At the LAK on r2SCAN geometries level, 4H-SiC (space group P6₃mc) in which B replaces 6.25% of the Si atoms (3.0×10²¹ cm⁻³) (periodic neutral impurity centers of 3m symmetry, hexagonal site with a first shell of 4 C, pristine r2SCAN lattice vectors, non-SOC calculation) (remark: not checked against measurements; another form is close in energy, and other methods may prefer it) shows an Ω$_{cell}$ × rms hole–dopant matrix element M$_{kk}$′ for k and k′ 1.18 Å⁻¹ apart at 0.60 eV from the band edge of 37 eV Å³. At the HSE06 on r2SCAN geometries level, indium-doped SiGe (F-43m) with a dopant concentration of 7.3×10²⁰ atoms/cm³ (3.12% of the germanium replaced) (chemically ordered alloy, periodic neutral impurities, r2SCAN lattice of the undoped host, spin-orbit coupling neglected) (remark: not checked against measurements) shows an Ω$_{cell}$ × rms hole–dopant matrix element M$_{kk}$′ for k and k′ 0.57 Å⁻¹ apart at 0.34 eV from the band edge of 110 eV Å³. According to HSE06 on r2SCAN geometries, silicon (space group Fd-3m) with a substitutional boron concentration of 1.5×10²¹ atoms/cm³ (3.12 at.%) (periodic neutral impurities, r2SCAN lattice of the undoped host, spin-orbit coupling neglected) (remark: not checked against measurements) has an Ω$_{cell}$ × rms hole–dopant matrix element M$_{kk}$′ for k and k′ 0.82 Å⁻¹ apart at 0.32 eV from the band edge of 5 eV Å³. According to LAK on r2SCAN geometries, gallium-doped SiGe (F-43m) with a dopant concentration of 8.7×10²⁰ atoms/cm³ (3.7% of the silicon replaced) (chemically ordered alloy, periodic neutral impurities, r2SCAN lattice of the undoped host, spin-orbit coupling neglected) (remark: not checked against measurements) has an Ω$_{cell}$ × rms hole–dopant matrix element M$_{kk}$′ for k and k′ 0.65 Å⁻¹ apart at 0.43 eV from the band edge of 49 eV Å³. At the LAK on r2SCAN geometries level, Ga-doped Ge (Fd-3m, 6.8×10²⁰ cm⁻³, 1.56 at.% substitutional Ga) (periodically repeated neutral dopants, lattice constants fixed at the undoped r2SCAN values, no SOC, L-point conduction band edge) (remark: not checked against measurements) shows an Ω$_{cell}$ × rms hole–dopant matrix element M$_{kk}$′ for k and k′ 0.55 Å⁻¹ apart at 0.38 eV from the band edge of 52 eV Å³. At the r²SCAN level, In-doped Si (Fd-3m, 2.3×10²⁰ cm⁻³, 0.463 at.% substitutional In) (periodic neutral impurities, r2SCAN lattice of the undoped host, spin-orbit coupling neglected) (remark: not checked against measurements) shows an Ω$_{cell}$ × rms hole–dopant matrix element M$_{kk}$′ for k and k′ 0.39 Å⁻¹ apart at 0.12 eV from the band edge of 180 eV Å³. According to TASK on r2SCAN geometries, Si (Fd-3m) with In on 3.12% of the Si sites (1.5×10²¹ cm⁻³) (periodic array of neutral dopants, at the undoped r2SCAN lattice, no spin-orbit coupling) (remark: not checked against measurements) has an Ω$_{cell}$ × rms hole–dopant matrix element M$_{kk}$′ for k and k′ 0.82 Å⁻¹ apart at 0.32 eV from the band edge of 160 eV Å³. At the HSE06 on r2SCAN geometries level, Ge (Fd-3m) with Ga on 1.85% of the Ge sites (8.1×10²⁰ cm⁻³) (periodic array of neutral dopants, at the undoped r2SCAN lattice, no spin-orbit coupling, conduction band edge taken at L) (remark: not checked against measurements) shows an Ω$_{cell}$ × rms hole–dopant matrix element M$_{kk}$′ for k and k′ 0.64 Å⁻¹ apart at 0.47 eV from the band edge of 22 eV Å³. At the r²SCAN level, 4H-SiC (P63mc) with B on 1.56% of the Si sites (7.6×10²⁰ cm⁻³) (periodic array of neutral dopants, site beside 4 C (hexagonal), at the undoped r2SCAN lattice, site symmetry 3m, no spin-orbit coupling) (remark: not checked against measurements; another form is close in energy, and other methods may prefer it) shows an Ω$_{cell}$ × rms hole–dopant matrix element M$_{kk}$′ for k and k′ 0.59 Å⁻¹ apart at 0.14 eV from the band edge of 77 eV Å³. At the r²SCAN level, germanium (space group Fd-3m) with a substitutional aluminum concentration of 1.4×10²¹ atoms/cm³ (3.12 at.%) (periodically repeated neutral dopants, lattice constants fixed at the undoped r2SCAN values, no SOC, L-point conduction band edge) (remark: not checked against measurements) shows an Ω$_{cell}$ × rms hole–dopant matrix element M$_{kk}$′ for k and k′ 0.78 Å⁻¹ apart at 0.40 eV from the band edge of 67 eV Å³. At the r²SCAN level, Si$_{3}$Ge in the P-4m2 structure with 12.5% Ga occupancy of the Ge sublattice (1.5×10²¹ cm⁻³) (chemically ordered alloy, periodic neutral impurities, r2SCAN lattice of the undoped host, spin-orbit coupling neglected) (remark: not checked against measurements) shows an Ω$_{cell}$ × rms hole–dopant matrix element M$_{kk}$′ for k and k′ 0.81 Å⁻¹ apart at 0.34 eV from the band edge of 88 eV Å³. At the HSE06 on r2SCAN+rVV10 geometries level, 2H-WS2 (P63/mmc) with P on 2.08% of the S sites (7.7×10²⁰ cm⁻³) (bulk layered crystal, periodic array of neutral dopants, at the undoped r2SCAN+rVV10 lattice, no spin-orbit coupling) (remark: not checked against measurements) shows an Ω$_{cell}$ × rms hole–dopant matrix element M$_{kk}$′ for k and k′ 0.66 Å⁻¹ apart at 0.67 eV from the band edge of 120 eV Å³. According to TASK on r2SCAN geometries, Al-doped Ge (Fd-3m, 6.8×10²⁰ cm⁻³, 1.56 at.% substitutional Al) (periodically repeated neutral dopants, lattice constants fixed at the undoped r2SCAN values, no SOC, L-point conduction band edge) (remark: not checked against measurements) has an Ω$_{cell}$ × rms hole–dopant matrix element M$_{kk}$′ for k and k′ 0.55 Å⁻¹ apart at 0.38 eV from the band edge of 49 eV Å³. At the r²SCAN level, SiGe (F-43m) with Ga on 6.25% of the Ge sites (1.5×10²¹ cm⁻³) (ordered alloy, periodic array of neutral dopants, at the undoped r2SCAN lattice, no spin-orbit coupling) (remark: not checked against measurements) shows an Ω$_{cell}$ × rms hole–dopant matrix element M$_{kk}$′ for k and k′ 0.80 Å⁻¹ apart at 0.36 eV from the band edge of 81 eV Å³. At the HSE06 on r2SCAN geometries level, GaN (space group P6_3mc) doped with 9.2×10²⁰ cm⁻³ of Zn replacing 2.08% of the Ga atoms (periodic neutral impurities, r2SCAN lattice of the undoped host, spin-orbit coupling neglected) (remark: not checked against measurements) shows an Ω$_{cell}$ × rms hole–dopant matrix element M$_{kk}$′ for k and k′ 0.61 Å⁻¹ apart at 0.17 eV from the band edge of 61 eV Å³. At the r2SCAN on r2SCAN+rVV10 geometries level, Ta-substituted 2H-MoTe$_{2}$ (P63/mmc, 12.5% of the Mo sublattice, 1.6×10²¹ dopants/cm³) (ordered uncharged dopants in a bulk layered crystal, r2SCAN+rVV10-optimized lattice of the undoped material, spin-orbit effects ignored) (remark: not checked against measurements) shows an Ω$_{cell}$ × rms hole–dopant matrix element M$_{kk}$′ for k and k′ 1.02 Å⁻¹ apart at 0.28 eV from the band edge of 49 eV Å³.